Simulation summary

AgZn2BO4 [I-42m] / a thermal average over PBEsol's bands (fitted to HSE06's) / electron conductivity effective mass (HSE06) 0.338 m_0
Hg2CdZnS4 [I-42m] / a thermal average over PBEsol's bands (fitted to HSE06's, with spin-orbit coupling) / electron conductivity effective mass (HSE06) 0.139 m_0
Cs2RbErO3 [C2/m] / a thermal average over PBEsol's bands (fitted to HSE06's) / electron conductivity effective mass (HSE06) 0.462 m_0
InAl3Sb4 [P-43m] / a thermal average over PBEsol's bands (fitted to HSE06's, with spin-orbit coupling) / electron conductivity effective mass (HSE06) 0.309 m_0
cadmium metaarsenate [P-31m] / a thermal average over PBEsol's bands (fitted to HSE06's) / electron conductivity effective mass (HSE06) 0.300 m_0
CaGe4O9 [C2] / a thermal average over PBEsol's bands (fitted to HSE06's) / electron conductivity effective mass (HSE06) 0.370 m_0
LiTlCdSe3 [Cm] / a thermal average over PBEsol's bands (fitted to HSE06's, with spin-orbit coupling) / electron conductivity effective mass (HSE06) 0.173 m_0
BaCeN2 [P6_3/mmc] / a thermal average over PBEsol's bands (fitted to HSE06's) / electron conductivity effective mass (HSE06) 0.545 m_0
barium zincate [P3_121] / a thermal average over PBEsol's bands (fitted to HSE06's) / electron conductivity effective mass (HSE06) 0.400 m_0
gallium(III) sulfide [Imm2] / a thermal average over PBEsol's bands (fitted to HSE06's) / electron conductivity effective mass (HSE06) 0.276 m_0
BaAgP [P6_3/mmc] / a thermal average over PBEsol's bands (fitted to HSE06's, with spin-orbit coupling) / electron conductivity effective mass (HSE06) 0.520 m_0
tetragonal silver gallium sulfide / a thermal average over PBEsol's bands (fitted to HSE06's) / electron conductivity effective mass (HSE06) 0.203 m_0